Simulation summary

Calculations on Bi substituting for As (8-fold site) in NbAs2 in C2/m (1 in 24) with optB86b-vdW (remark: doubtful: it includes the strain energy of another functional's geometry) yield a substitution energy of 1.40 eV.
Calculations on Zr2Ni4InGa in P-3m1 with MACE-MPA-0 (machine-learned potential) yield a bulk modulus of 147 GPa.
Calculations on a (100) slab of Nb3 Rh7 in C2/m (20.6 Å film) with r²SCAN yield a work function of 4.00 eV.
With HSEsol, we obtain for a (001) slab of Au3 La1 Sr1 in Cmcm (9.1 Å film) a density of states within about 0.2 eV of the Fermi level of 0.500 states/eV per atom.
Calculations on the (101) surface of Sc2HfIn3 in P4/mmm (6.1 Å film) with HSE yield a density of states within about 0.2 eV of the Fermi level of 0.557 states/eV per atom.
With r2SCAN+rVV10, we obtain for a (100) slab of Co2 Ni1 W1 in I4/mmm (7.2 Å film) a work function of 4.92 eV.
Calculations on a (100) slab of orthorhombic silver indium selenide (3.7 Å film) with optB88-vdW yield an electron affinity of 3.93 eV.
Calculations on the point defect Mn_Cd (site 2 of 4) in Cd4 Mg2 S5 Se1 in Cm (1 in 12) with MACE-MPA-0 (machine-learned potential) yield a substitution energy of 0.16 eV.
With HSE, we obtain for a (010) slab of B2 La1 Ru2 in Fddd (6.8 Å film) a computed band gap of 0.00 eV.
With r²SCAN, we obtain for the neutral point defect Va_P in As1 In2 P1 in P3m1 (36-atom cell, from the pure elements) (remark: doubtful) a defect formation energy of 2.75 eV.
With GGA-PBEsol, we obtain for a (010) slab of Co1 Ni2 Se4 in C2/m (5.4 Å film) a density of states within about 0.2 eV of the Fermi level of 0.417 states/eV per atom.
Calculations on Zr12Mn2CuAu in Cmmm with r²SCAN yield a mean distance from Cu to its 14 nearest neighbours of 3.109 Å.
With PET-OMat-S (machine-learned potential), we obtain for Ag1 Au3 In5 in I-4m2 an energy of formation of -0.21 eV per atom.
With rev-vdW-DF2, we obtain for Ag2 Ba2 Ca3 in C2/m (remark: doubtful: it relaxed to a cell whose proportions differ from the given one's by over 8%) a lowest optical phonon at the zone centre (negative if imaginary) of 46.61 cm⁻¹.
With PET-OMat-S+D3(BJ) (machine-learned potential), we obtain for a (010) slab of Hg2 S2 Te3 Zn3 in Imm2 (8.5 Å film) a surface energy of 0.35 J/m².
Calculations on the neutral point defect Va_Ru in Ge1 La2 Ru2 Si1 in P4mm (24-atom cell, from the pure elements) with HSE (remark: doubtful: it includes the strain energy of another functional's geometry) yield a defect formation energy of 2.33 eV.
Calculations on Ag2 Br4 Zn1 in P-42m with GGA-PBEsol yield an elastic Debye temperature of 110.1 K.
Calculations on a 2D sheet of zirconium monochloride (ZrCl) in P-3m1 (2 layers) with rVV10 yield a cleavage energy of 0.35 J/m².
With SOGGA, we obtain for the (001) surface of Au12Ge in Im-3 (11.5 Å film) (remark: doubtful: it includes the strain energy of another functional's geometry) a surface energy of 1.18 J/m².
With rVV10, we obtain for the point defect Cl_Se (site 1 of 6) in Mo3 Se6 Ta1 Te2 in P3m1 (1 in 18) (remark: doubtful) a density of states within about 0.4 eV of the Fermi level of 0.476 states/eV per atom and a net spin moment of the cell of 0.000 μB.
With r²SCAN, we obtain for a (10-10) slab of Ga1 La1 Pt2 in P63/mmc (15.2 Å film) a mean distance to the nearest neighbour of 2.677 Å, a distance between the film's outermost nuclei of 13.71 Å and a shortest distance between two atoms of 2.513 Å.
Calculations on Ba2Pt4Ga3Sb in C222 with rMS-RPBEl yield a density of states within about 0.4 eV of the Fermi level of 0.413 states/eV per atom.
Calculations on N2 Se1 Th2 in P-3m1 with MACE-MPA-0 (machine-learned potential) yield a volume of 20.5 Å³ per atom.
Calculations on the (010) surface of Co4Ni in Immm (7.0 Å film) with r²SCAN yield a work function of 4.50 eV.
Calculations on H2 O6 P2 Zr1 in P-3 with r²SCAN (remark: doubtful) yield a hole mass (harmonic mean over directions) of 3.080 m_e.
With MGGAC, we obtain for a (100) slab of In1 Np2 Pd2 in P4/mbm (7.5 Å film) (remark: not the ground state; doubtful) a density of states within about 0.2 eV of the Fermi level of 0.693 states/eV per atom.
Calculations on a (11-20) slab of Al2 Mo1 N2 Zr3 in P3m1 (4.8 Å film) with r2SCAN+D3(BJ)-ATM yield a surface energy of 2.02 J/m².
Calculations on Al6 O2 S1 Se6 in Imm2 with HSE yield a density of 3.252 g/cm³, a mean distance to the nearest neighbour of 2.077 Å, a lattice constant a of 11.02 Å, a lattice constant b of 11.49 Å, a lattice constant c of 5.643 Å and a mean distance from S to its 2 nearest neighbours of 2.178 Å.
With HSE, we obtain for Al1 N7 Sc6 in R-3m an energy of formation of -1.95 eV per atom.
With r²SCAN, we obtain for S3 Se7 Sn3 Zr2 in Cm a computed widest gap near the Fermi level of 0.215 eV and a computed gap between filled and empty levels of 0.215 eV.
With HSE, we obtain for a (11-20) slab of Cd3 Mg1 S2 Se2 in R3m (4.2 Å film) a computed smallest direct gap of 3.204 eV.
With HSE, we obtain for the point defect Sb_Al in CsCl-type ruthenium aluminide (25% Sb) a density of states within about 0.4 eV of the Fermi level of 0.253 states/eV per atom.